{"formula": "amorphous InGaZnO4 quenched at 270 K/ps", "case": "O atom (bonded to 3 In and 1 Ga at 1.87 to 2.33 Å), undefected host, quenched structure no. 3", "xc": "r2SCAN with semicore states", "remark": "such values missed their lab check; a learned potential made the glass", "electric quadrupole coupling constant C_Q of the O-17 nucleus [MHz]": 2.68}